Computed values

Q: What does r2SCAN ΔSCF on r2SCAN+rVV10 geometries give for a C atom (bonded to 3 F and C; C-F 1.31 to 1.43 Å, C-C 1.54 Å) of intact adsorbed hexafluoroacetylacetone (enol) on clean m-HfO<sub>2</sub>(001) (adsorption density 0.95 nm⁻²) (remark: not checked against measurements; the surface is metastable, as it has a lower form; at best metastable, as a reacted form is lower; a bond of the surface opens)?
A: The initial-state part of the C 1s shift (relative to C bonded to 3 F and C in gaseous Hhfac, 1.34, 1.34, 1.34 and 1.52 Å from its heavy neighbours) is 0.39 eV.